First-principles data

Crystal, Theory, Hirshfeld charge on the Ti in the first product [e], O-H distance (new bond in the second product) [Å], O-H Mayer bond order (new bond in the second product), Hirshfeld charge on the O in the second product [e]
gas-phase abstraction Ti(CH3)2Cp2 + OH → Ti(CH2)(CH3)Cp2 + H2O, ωB97X-D3(BJ), 0.31, 0.96, 1.00, -0.33